{"formula": "RhPt5(100) surface", "sg": "Cmmm, #65", "case": "d_slab = 9.7 Å", "xc": "r2SCAN+SOC", "D(E) averaged from about 0.2 eV below to about 0.2 eV above EF [states/eV per atom]": 1.626}
{"formula": "PdAuBi4(010) surface", "sg": "P21/c, #14", "case": "d_slab = 6.8 Å", "xc": "PBEsol", "remark": "doubtful", "D(E) averaged from about 0.2 eV below to about 0.2 eV above EF [states/eV per atom]": 0.572}